Simulation summary

* ScNiRu2B (P4/mmm): r2SCAN meta-GGA number of 2p electrons per boron atom in filled states 2.6, centre of gravity of the occupied B 2p states with respect to the Fermi energy -4.37 eV
* CdCrF6 (R-3): r²SCAN+U number of 4d electrons per cadmium atom in filled states 9.9, centre of gravity of the occupied Cd 4d states with respect to the top of the valence band -5.62 eV, number of 3d electrons per chromium atom in filled states 3.6, centre of gravity of the occupied Cr 3d states with respect to the top of the valence band -3.24 eV, number of 2p electrons per fluorine atom in filled states 5.6, centre of gravity of the occupied F 2p states with respect to the top of the valence band -3.03 eV